Computed values

According to r²SCAN+D3(BJ), Sb2 Se2 Te1 [R3m] (under uniaxial strain of +1.2% in the [1-100] direction) has a mean ε_trans of -0.380 %. According to r²SCAN+D3(BJ), Hf1 S4 Se6 Ti4 [P3m1] (under uniaxial strain of -3.6% in the [1-100] direction) has a mean ε_trans of 0.736 %. According to r²SCAN, calcium gold arsenide (CaAuAs) [P-6m2] (under uniaxial strain of +4.5% in the [1-100] direction) has a mean ε_trans of -1.388 %. According to r²SCAN+D3(BJ), 1T-TiSe2 [P-3m1] (+2.4% uniaxial strain along [11-20]) has a mean ε_trans of -0.626 %.